First-principles data

1. the gas-phase reaction Ru(C2H5)Cp(CO)2 + SiH(OSiH3)3 → RuH(C2H5)(CO)2 + Si(OSiH3)3(cyclo[CHCHCHCHCH]), second reactant: a molecular model of a hydride; surface modeled: silica: PW6B95-D3(BJ)//ωB97X-D3(BJ) (remark: not checked against measurements) singlet TS enthalpy relative to isolated reactants (T = 298 K) 174.1 kJ/mol